Simulation summary

With HSEsol, we obtain for TlScSe2 in R-3m a formation energy from the elements of -1.43 eV/atom. Calculations on Zr2CoP in P21/m with DFT (r2SCAN) yield a formation energy from the elements of -0.96 eV/atom. With DFT (r2SCAN), we obtain for LaNiAs in P2_13, #198 a formation energy from the elements of -1.02 eV/atom. Calculations on Zr6FeIn2 in P-62m with DFT (PBEsol) yield a formation energy from the elements of -0.27 eV/atom. With DFT (r2SCAN), we obtain for Li2PtGe in F-43m, #216 a formation energy from the elements of -0.66 eV/atom. Calculations on Ta2Ni9Be in P-3m1, #164 with DFT (PBEsol) yield a formation energy from the elements of -0.32 eV/atom. With DFT (r2SCAN), we obtain for BaAg2Sn2 in I4/mmm, #139 a formation energy from the elements of -0.43 eV/atom. Calculations on NiPdF4 in Cmmm with r2SCAN+U yield a formation energy from the elements of -1.85 eV/atom. With DFT (r2SCAN), we obtain for La8Ni4Al4I3 in P-6m2, #187 a formation energy from the elements of -0.71 eV/atom. With DFT (r2SCAN), we obtain for Ba2Cu2CoO2S2 in I4/mmm, #139 a formation energy from the elements of -1.54 eV/atom. With r2SCAN+rVV10, we obtain for Bi2CuO4 in C2/c, #15 a formation energy from the elements of -1.17 eV/atom. With r2SCAN+rVV10, we obtain for Sr4Ni3C18 in P-3m1, #164 a formation energy from the elements of -0.08 eV/atom.